crystal  system  functional  remark  result
β-Si₃N₄(0001) surface with 6.0 OH and 6.0 NH groups per nm²  surface Si atom (bonded to O and 3 N; 1.3 Å below the surface's top heavy atom; one of 9 alike)  HSE06 ΔSCF on r2SCAN+rVV10 geometries  its lab check passed, but had no case like this; the surface is metastable, as it has a lower form  Si 2p3/2 binding energy (referenced to the vacuum level, calibrated to one measured line) 107.36 eV; Si 2p3/2 core-level shift with respect to the substrate line 0.22 eV
F-terminated Si(100)-(2×1) (one F per dimer atom)  surface Si atom (bonded to 3 Si, and to C of the adsorbate; 1.5 Å below the adsorbate-free surface's top heavy atom) beside reacted AlMe3 (split into C2H6AlF (with F from the slab, on F) and CH3 (on Si)), coverage 0.85 per nm²  HSE06 ΔSCF on r2SCAN+rVV10 geometries  its lab check passed, but had no case like this; other products may be lower  Si 2p3/2 BE (vs. E_vac of the adsorbate-free surface, one-point calibration to experiment) 105.84 eV; Si 2p3/2 core-level shift with respect to the substrate line 0.12 eV
a-SiO₂ functionalized with OH at 4.1 groups/nm²  Si atom (in a molecule with no bond to the surface; bonded to 3 H and N) of intact adsorbed SiH3(NiPr2), coverage 0.69 per nm²  r2SCAN ΔSCF on r2SCAN+rVV10 geometries  its lab check passed, but had no case like this; one small patch, and a learned potential made the glass; the surface is metastable, as it has a lower form; at best metastable, as a reacted form is lower  Si 2p3/2 BE (vs. E_vac of the adsorbate-free surface, one-point calibration to experiment) 106.81 eV; Si 2p3/2 core-level shift with respect to the substrate line -2.05 eV; Si 2p3/2 XPS shift due to initial-state effects, measured from the substrate's own peak -1.88 eV; final-state contribution to the Si 2p3/2 core-level shift relative to the substrate peak -0.17 eV
clean (0001) face of Al₂O₃ in the alpha phase  Si atom (in SiH3; bonded to 3 H, and to O of the surface) of reacted SiH4 (split into SiH3 (on Al and O) and H (on Al)), coverage 0.73 per nm²  r2SCAN ΔSCF on r2SCAN+rVV10 geometries  its lab check passed, but had no case like this; other products may be lower  Si 2p3/2 BE (vs. E_vac of the adsorbate-free surface, one-point calibration to experiment) 107.08 eV
(111)-oriented CoSi₂ with a bare surface ending in the atomic planes Si, Co, Si  surface Si atom (bonded to 3 Co and 2 Si, and to N of the adsorbate; 0.1 Å above the adsorbate-free surface's top heavy atom; one of 2 alike) beside intact adsorbed SiH2(NEt2)2, coverage 0.91 per nm²  r2SCAN ΔSCF on r2SCAN+rVV10 geometries  its lab check passed, but had no case like this; partly dissociated, with a bond stretched by over 18%; at best metastable, as a reacted form is lower  Si 2p3/2 core-level binding energy (CLBE, Fermi-level reference, aligned to one measured peak) 99.47 eV; Si 2p3/2 core-level shift with respect to the substrate line 0.09 eV; Si 2p3/2 XPS shift due to initial-state effects, measured from the substrate's own peak 0.06 eV; final-state contribution to the Si 2p3/2 core-level shift relative to the substrate peak 0.03 eV
gaseous tris(dimethylamino)(methyl)silane (SiMe(NMe2)3)  Si atom (bonded to 3 N and C), isolated molecule  PBEsol ΔSCF on r2SCAN+rVV10 geometries  -  Si 2p3/2 binding energy (referenced to the vacuum level, calibrated to one measured line) 105.98 eV; EB(Si 2p3/2) − EB(Si 2p3/2 of Si bonded to 4 H in gas-phase SiH₄) -1.12 eV
Ir(111), with a quarter layer of O in fcc hollows (2×2)  Si atom (in C6H14NSi; bonded to N, and to O and 2 Ir of the surface) of reacted SiH3(NiPr2) (split into C6H14NSi (on Ir and O), 2 × H (on Ir) and OH (with O from the slab, with no bond to the surface)), coverage 0.98 per nm²  r2SCAN ΔSCF on r2SCAN+rVV10 geometries  its lab check passed, but had no case like this; other products may be lower  Si 2p3/2 core-level binding energy (CLBE, Fermi-level reference, aligned to one measured peak) 100.53 eV
pristine NiSi(010) in the Pnma setting with b as the smallest lattice parameter  surface Si atom (bonded to 4 Ni and Si, and to Cl of the adsorbate; 0.1 Å above the adsorbate-free surface's top heavy atom; one of 3 alike) beside reacted InCl3 (split into In (on Ni) and 3 × Cl (on Si)), coverage 0.89 per nm²  r2SCAN ΔSCF on r2SCAN+rVV10 geometries  its lab check passed, but had no case like this; the thin slab distorts; the surface is metastable, as it has a lower form; other products may be lower  Si 2p3/2 core-level binding energy (CLBE, Fermi-level reference, aligned to one measured peak) 99.93 eV; Si 2p3/2 core-level shift with respect to the substrate line 0.37 eV; Si 2p3/2 XPS shift due to initial-state effects, measured from the substrate's own peak 0.27 eV; final-state contribution to the Si 2p3/2 core-level shift relative to the substrate peak 0.10 eV
buckled-dimer Si₀.₅Ge₀.₅(100)p(2×2) surface without adsorbates  surface Si atom (bonded to 3 Ge, and to S of the adsorbate; 0.5 Å below the adsorbate-free surface's top heavy atom) beside reacted H2S (split into SH (on Si) and H (on Ge)), coverage 0.82 per nm²  HSE06 ΔSCF on r2SCAN+rVV10 geometries  its lab check passed, but had no case like this; one random arrangement of the alloy; other products may be lower  Si 2p3/2 BE (vs. E_vac of the adsorbate-free surface, one-point calibration to experiment) 104.69 eV; Si 2p3/2 core-level shift with respect to the substrate line 0.47 eV
RuAl(110) (clean surface)  Si atom (in F3Si; bonded to 3 F, and to Ru of the surface) of reacted SiF4 (split into F3Si (on Ru) and F (on Al and Ru)), coverage 1.00 per nm²  PBEsol ΔSCF on r2SCAN+rVV10 geometries  its lab check passed, but had no case like this; other products may be lower  Si 2p3/2 core-level binding energy (CLBE, Fermi-level reference, aligned to one measured peak) 101.28 eV
hydroxylated MgO(111), with 13.1 bridging OH per nm²  Si atom (in C3H9Si; bonded to 3 C, and to O of the surface) of the adsorbed product of the step O-H* + SiMe3(NMe2) → O-SiMe3* + HNMe2, coverage 1.09 per nm²  PBEsol ΔSCF on r2SCAN+rVV10 geometries  its lab check passed, but had no case like this; the product may have lower forms  Si 2p3/2 BE (vs. E_vac of the adsorbate-free surface, one-point calibration to experiment) 104.13 eV
gaseous hexamethyldisilazane (SiMe3(NHSiMe3))  Si atom (bonded to N and 3 C; one of 2 alike), isolated molecule  HSE06 ΔSCF on r2SCAN+rVV10 geometries  -  Si 2p3/2 binding energy (referenced to the vacuum level, calibrated to one measured line) 105.91 eV; EB(Si 2p3/2) − EB(Si 2p3/2 of Si bonded to 4 H in gas-phase SiH₄) -1.19 eV
bare Mo(110) surface  Si atom (bonded to 2 H, and to 3 Mo of the surface) of intact adsorbed SiH4, coverage 0.89 per nm²  RPBE ΔSCF on r2SCAN+rVV10 geometries  its lab check passed, but had no case like this; partly dissociated, with a bond stretched by over 18%; at best metastable, as a reacted form is lower  Si 2p3/2 core-level binding energy (CLBE, Fermi-level reference, aligned to one measured peak) 100.13 eV
clean (001) face of TiSi₂ in the C54 structure  surface Si atom (bonded to 4 Ti and Si, and to Al of the adsorbate; level with the adsorbate-free surface's top heavy atom) beside intact adsorbed AlEt3, coverage 0.64 per nm²  r2SCAN ΔSCF on r2SCAN+rVV10 geometries  its lab check passed, but had no case like this; the thin slab distorts; the surface is metastable, as it has a lower form  Si 2p3/2 core-level binding energy (CLBE, Fermi-level reference, aligned to one measured peak) 98.97 eV; Si 2p3/2 core-level shift with respect to the substrate line 0.00 eV; Si 2p3/2 XPS shift due to initial-state effects, measured from the substrate's own peak 0.12 eV; final-state contribution to the Si 2p3/2 core-level shift relative to the substrate peak -0.12 eV
ZrO₂(1̄11) (monoclinic, clean surface)  Si atom (in SiH3; bonded to 3 H, and to O of the surface) of reacted Si2H6 (split into SiH3 (on O) and SiH3 (on Zr)), coverage 0.75 per nm²  r2SCAN ΔSCF on r2SCAN+rVV10 geometries  its lab check passed, but had no case like this; other products may be lower  Si 2p3/2 BE (vs. E_vac of the adsorbate-free surface, one-point calibration to experiment) 106.19 eV
4H-SiC(0001), with one H on each top Si atom  surface Si atom (bonded to 3 C, and to O of the adsorbate; level with the adsorbate-free surface's top heavy atom; one of 2 alike) beside reacted O2 (split into 2 × OH (with H from the slab, on Si)), coverage 1.02 per nm²  r2SCAN ΔSCF on r2SCAN+rVV10 geometries  other products may be lower  Si 2p3/2 BE (vs. E_vac of the adsorbate-free surface, one-point calibration to experiment) 105.94 eV; Si 2p3/2 core-level shift with respect to the substrate line 0.31 eV; Si 2p3/2 XPS shift due to initial-state effects, measured from the substrate's own peak -0.08 eV; final-state contribution to the Si 2p3/2 core-level shift relative to the substrate peak 0.39 eV
O(2×2)/Ru(0001) surface with hcp-site O at 1/4 ML coverage  Si atom (bonded to N and 3 C) of intact adsorbed trimethyl(pyrrolidino)silane, coverage 0.99 per nm²  PBEsol ΔSCF on r2SCAN+rVV10 geometries  its lab check passed, but had no case like this; the hole is probably overscreened in this small cell  Si 2p3/2 core-level binding energy (CLBE, Fermi-level reference, aligned to one measured peak) 100.46 eV
hydroxyl-terminated beta-Ga₂O₃ (010) surface carrying 5.8 OH/nm² at terminal sites and 5.8 OH/nm² at bridging sites  Si atom (in C3H9Si; bonded to 3 C, and to O of the surface) of the adsorbed product of the step O-H* + SiMe3(NMe2) → O-SiMe3* + HNMe2, coverage 0.73 per nm²  PBEsol ΔSCF on r2SCAN+rVV10 geometries  its lab check passed, but had no case like this; the product may have lower forms  Si 2p3/2 BE (vs. E_vac of the adsorbate-free surface, one-point calibration to experiment) 105.37 eV
gaseous methylsilane (SiH3Me)  Si atom (bonded to 3 H and C), isolated molecule  r2SCAN ΔSCF on r2SCAN+rVV10 geometries  -  Si 2p3/2 binding energy (referenced to the vacuum level, calibrated to one measured line) 106.65 eV; EB(Si 2p3/2) − EB(Si 2p3/2 of Si bonded to 4 H in gas-phase SiH₄) -0.45 eV; Si 2p3/2 BE shift, initial-state part (reference: Si bonded to 4 H in gas-phase SiH₄) -0.25 eV; Si 2p3/2 core-level shift minus its initial-state part, relative to Si bonded to 4 H in gas-phase SiH₄ -0.20 eV
hexagonal La₂O₃ with a bare (0001) surface  Si atom (in C3H9Si; bonded to 3 C, and to O of the surface) of the adsorbed product of the step SiMe3(NMe2) → SiMe3* + NMe2*, coverage 0.83 per nm²  PBEsol ΔSCF on r2SCAN+rVV10 geometries  its lab check passed, but had no case like this; the product may have lower forms; a little less sure, as it converged slowly  Si 2p3/2 BE (vs. E_vac of the adsorbate-free surface, one-point calibration to experiment) 105.36 eV
AlN(101̄0) with one NH₂ adsorbed at each top-layer Al site and one H at each top-layer N site  Si atom (in ClH2Si; bonded to 2 H and Cl, and to 2 N of the surface) of the adsorbed product of the step N-H* + SiH2Cl2 → N-SiH2Cl* + HCl, coverage 1.08 per nm²  PBEsol ΔSCF on r2SCAN+rVV10 geometries  its lab check passed, but had no case like this; the product may have lower forms  Si 2p3/2 BE (vs. E_vac of the adsorbate-free surface, one-point calibration to experiment) 104.99 eV
gaseous trimethoxy(propyl)silane (Si(nPr)(OMe)3)  Si atom (bonded to 3 O and C), isolated molecule  HSE06 ΔSCF on r2SCAN+rVV10 geometries  -  Si 2p3/2 binding energy (referenced to the vacuum level, calibrated to one measured line) 107.17 eV; EB(Si 2p3/2) − EB(Si 2p3/2 of Si bonded to 4 H in gas-phase SiH₄) 0.07 eV